Simulation summary

Q: What does HSE06 on r2SCAN+rVV10 geometries give for a vacuum-separated HfO2 (100) slab containing 6 cation planes and constructed from the antipolar orthorhombic structure (space group Pbca) (indexed on a 10.0 × 5.2 × 5.0 Å cell, with 2 NH3 taken up on each face per 26 Å² cell) (remark: not checked against measurements; sensitive to the arrangement of H; the k-mesh can miss a band edge)?
A: The electron affinity E_vac − E_C (bulk E_C, avg. of both faces) is 0.01 eV.

Task: estimate the r2SCAN+rVV10 result for an unsupported 8-cation-layer (110) slab cleaved from ferroelectric o-Hf0.5Zr0.5O2 (Pca21) (polar axis c, Hf and Zr in alternate planes, 2×1 cell, bare) (remark: not checked against measurements; the k-mesh can miss a band edge).
Answer: electron affinity E_vac − E_C (bulk E_C, avg. of both faces) 1.57 eV

Task: estimate the one-shot HSE06 on r2SCAN+rVV10 orbitals and geometries result for a free-standing (001) film of 12 cation layers cut from monoclinic (P21/c) ZrO2 (bare) (remark: not checked against measurements; the k-mesh can miss a band edge).
Answer: electron affinity E_vac − E_C (bulk E_C, avg. of both faces) 2.99 eV